First-principles data

K2NaVO8 (I-42m, tetragonal) / GGA-PBEsol (remark: doubtful: the cell and its end members may not have kept one structure) / energy of mixing from K3VO8 and Na3VO8 in the I-42m structure 23.30 meV/atom